## CsH3P2O7·H2O (P-1, #2)
DFT-r2SCAN results
maximum polar-mode LO frequency ω_LO: 3738 1/cm

## CuZrF6·4H2O (P21/c, #14)
r2SCAN+rVV10 and HSE06 results
maximum polar-mode LO frequency ω_LO: 3577 1/cm